{"compound": "Rb8Hg2In5VTe16", "space_group": "P-42m, #111", "method": "r2SCAN+rVV10", "E_form [eV/atom]": -0.79}
{"compound": "Ge3I4Br2", "space_group": "Fdd2, #43", "method": "r2SCAN+rVV10", "E_form [eV/atom]": -0.37}
{"compound": "AgMo3O10", "space_group": "Pnna, #52", "method": "r2SCAN+U", "E_form [eV/atom]": -1.58}
{"compound": "BaZrN2", "space_group": "P4/nmm, #129", "method": "DFT-r2SCAN", "E_form [eV/atom]": -1.53}